First-principles data

With PBEsol ΔSCF on r²SCAN+rVV10 geometries, we obtain for an O atom (bonded to C and Hf; O-C 1.43 Å, O-Hf 1.97 Å; one of 2 alike) of intact adsorbed Hf(OtBu)4 on a-Al₂O₃ with OH coverage of 7.2 nm⁻² (coverage 0.45 × 10¹⁴ cm⁻²) (remark: not checked against measurements; one small patch, and a learned potential made the glass; the surface is metastable, as it has a lower form; partly dissociated, with a bond stretched by over 18%; a bond of the surface opens) a core-level O 1s binding-energy shift (relative to O bonded to C and Hf in gaseous Hf(OtBu)4) of -0.83 eV.
Calculations on In2O3 (Ia-3) with Mo on 3.12% of the In sites (9.5×10²⁰ cm⁻³) (periodic array of neutral dopants, site beside 6 O, at the undoped r2SCAN lattice, site symmetry -3, no spin-orbit coupling) with TASK on r²SCAN geometries (remark: the same calculation in HSE06 missed its lab check; another form is close in energy, and other methods may prefer it; other states lie between the host-like edges) yield a calculated change in the band gap on doping (between the host-like band edges) of 0.122 eV.
With ωB97M-V//ωB97X-D3(BJ), we obtain for the protonolysis reaction WOCl₄(g) + CH₃CH₂OH(g) → WO(CH₃CH₂O)Cl₃(g) + HCl(g) (remark: this method missed its lab check on transition metals' reaction enthalpies) a reaction enthalpy at 298 K of -40.2 kJ/mol, a Gibbs energy of reaction at 100 °C and 1 bar of -33.4 kJ/mol, a Gibbs energy of reaction at 200 °C and 1 bar of -31.1 kJ/mol, a Gibbs energy of reaction at 300 °C and 1 bar of -28.9 kJ/mol and a Gibbs energy of reaction at 400 °C and 1 bar of -26.7 kJ/mol.
Calculations on the 180° (100) wall between ferroelectric domains of Pca21 orthorhombic HfO₂ (tetragonal pattern preserved, polar layers shifted by one half of the cell, strained -2% biaxially across the polar axis) with r2SCAN (remark: not checked against measurements; the saddle didn't converge) yield a barrier for the whole wall to move one step (with oxygen staying in its cation tetrahedron) of 8.7 mJ/m².